Calculated properties

La2NbRh4As3 (P-4m2, tetragonal) by r²SCAN => electrons per atom (filled shells, Rh 4d) 8.2, band centre from the Fermi level (filled shells, Rh 4d) -3.10 eV, electrons per atom (filled shells, As 4s) 1.5, band centre from the Fermi level (filled shells, As 4s) -12.04 eV, electrons per atom (filled shells, As 4p) 3.5, band centre from the Fermi level (filled shells, As 4p) -4.34 eV
Pd9Au2Zn (P4/mmm, tetragonal) by r²SCAN => electrons per atom (filled shells, Pd 4d) 9.4, band centre from the Fermi level (filled shells, Pd 4d) -2.38 eV, electrons per atom (filled shells, Au 5d) 9.7, band centre from the Fermi level (filled shells, Au 5d) -4.04 eV, electrons per atom (filled shells, Zn 3d) 10, band centre from the Fermi level (filled shells, Zn 3d) -6.92 eV
Au7GaBi2 (P-4m2) by r²SCAN => electrons per atom (filled shells, Bi 6s) 2.0, band centre from the Fermi level (filled shells, Bi 6s) -11.10 eV, electrons per atom (filled shells, Bi 6p) 3.1, band centre from the Fermi level (filled shells, Bi 6p) -3.47 eV
RbCu2MnCl8 (P-1, triclinic) by r²SCAN+U+rVV10 => electrons per atom (filled shells, Cl 3p) 5.5, band centre from the valence band top (filled shells, Cl 3p) -2.42 eV
Ti5Co4Ni (P4/mmm, tetragonal) by r²SCAN => electrons per atom (filled shells, Ti 3d) 2.9, band centre from the Fermi level (filled shells, Ti 3d) -2.36 eV, electrons per atom (filled shells, Co 3d) 7.8, band centre from the Fermi level (filled shells, Co 3d) -2.69 eV, electrons per atom (filled shells, Ni 3d) 8.8, band centre from the Fermi level (filled shells, Ni 3d) -2.58 eV
Cs2Hg3Se4 (Ibam, orthorhombic) by r²SCAN+rVV10 => electrons per atom (filled shells, Cs 5p) 6.0, band centre from the valence band top (filled shells, Cs 5p) -8.14 eV, electrons per atom (filled shells, Hg 5d) 9.9, band centre from the valence band top (filled shells, Hg 5d) -6.28 eV, electrons per atom (filled shells, Se 4p) 5.0, band centre from the valence band top (filled shells, Se 4p) -1.59 eV
LaSb5O12 (R-3m, rhombohedral) by r²SCAN => electrons per atom (filled shells, Sb 5p) 1.2, band centre from the valence band top (filled shells, Sb 5p) -3.76 eV, electrons per atom (filled shells, O 2p) 5.0, band centre from the valence band top (filled shells, O 2p) -2.29 eV
Ba3Mg2P4 (C2/m) by r²SCAN+rVV10 => electrons per atom (filled shells, Ba 5p) 6.0, band centre from the Fermi level (filled shells, Ba 5p) -13.58 eV, electrons per atom (filled shells, P 3p) 4.7, band centre from the Fermi level (filled shells, P 3p) -2.32 eV
panichiite (ammonium stannic chloride) by r²SCAN+rVV10 => electrons per atom (filled shells, N 2p) 4.2, band centre from the valence band top (filled shells, N 2p) -7.59 eV, electrons per atom (filled shells, H 1s) 0.4, band centre from the valence band top (filled shells, H 1s) -7.59 eV, electrons per atom (filled shells, Sn 5s) 1.1, band centre from the valence band top (filled shells, Sn 5s) -7.88 eV
Cd2OTe (I-42d) by r²SCAN => electrons per atom (filled shells, Cd 4d) 9.9, band centre from the valence band top (filled shells, Cd 4d) -7.95 eV, electrons per atom (filled shells, O 2p) 5.3, band centre from the valence band top (filled shells, O 2p) -2.98 eV, electrons per atom (filled shells, Te 5s) 1.9, band centre from the valence band top (filled shells, Te 5s) -10.56 eV
Sc2Zr4Sn3N3 (C2/c, monoclinic) by r²SCAN => electrons per atom (filled shells, Sc 3d) 1.8, band centre from the Fermi level (filled shells, Sc 3d) -2.78 eV, electrons per atom (filled shells, Zr 4d) 2.8, band centre from the Fermi level (filled shells, Zr 4d) -2.97 eV, electrons per atom (filled shells, Sn 5s) 1.4, band centre from the Fermi level (filled shells, Sn 5s) -7.78 eV
K2VBr5 (C2, monoclinic) by r²SCAN+U+rVV10 => electrons per atom (filled shells, K 3p) 6.0, band centre from the valence band top (filled shells, K 3p) -12.59 eV, electrons per atom (filled shells, V 3d) 3.5, band centre from the valence band top (filled shells, V 3d) -1.50 eV, electrons per atom (filled shells, Br 4p) 5.5, band centre from the valence band top (filled shells, Br 4p) -1.86 eV